C₁₆H₂₂Br₂N₂ in P-1 was studied in HSE, where its theoretical lowest direct bandgap equals 3.51 eV and its theoretical SOC-corrected band gap equals 3.37 eV. BaNiZn₂ intermetallic in Cmcm was studied in r²SCAN, where its K0 equals 50 GPa.